DFT results

| formula | case | method | remark | C_Q (e²qQ/h) of ¹⁷O [MHz] |
|---|---|---|---|---|
| reduced-density amorphous InGaZnO4 (ρ = 5.53 g cm⁻³) | O atom (bonded to 3 In and 1 Ga; 2.75 Å from the defect) at an O vacancy holding one H (charge +1; as H on metal; the missing O was bonded to 2 In, 1 Ga and 1 Zn; nearest metals Ga at 1.8 Å, In at 2.2 Å, In at 2.6 Å, Zn at 3.6 Å and Zn at 3.7 Å) | HSE06 on r²SCAN geometries | such values missed their lab check; a learned potential made the glass; includes a lasting rearrangement of the glass | -2.70 |